Calculated properties

formula & symmetry & case & method & density of states within about 0.2 eV of the Fermi level [states/eV per atom] \\
\hline
Pt₃SSe₃Te₂ & Cm, #8 & - & DFT-PBEsol & 0.326 \\
NbAu₂ intermetallic & P6/mmm, #191 & (101̄0) surface plane, 4.0 Å thick & WC & 1.294 \\